Calculated properties

## uncovered (110) face of molybdenum, surface Mo atom (bonded to 10 Mo, and to C and O of the adsorbate; 0.1 Å above the adsorbate-free surface's top heavy atom) beside intact adsorbed tBuCOOH, adsorbed at a surface density of 0.89 × 10¹⁴ per cm²
RPBE ΔSCF on r2SCAN+rVV10 geometries results
remark: its lab check passed, but had no case like this
core-level Mo 3d5/2 binding energy (from the Fermi level, calibrated to one measured line): 227.77 eV
core-level Mo 3d5/2 binding-energy shift (relative to the substrate's own line): -0.12 eV